Computed values

Within HSE06 hybrid DFT, the orthorhombic CsNC(010) surface (Amm2) (8.6 Å film) is found to have a computed band gap of 6.00 eV.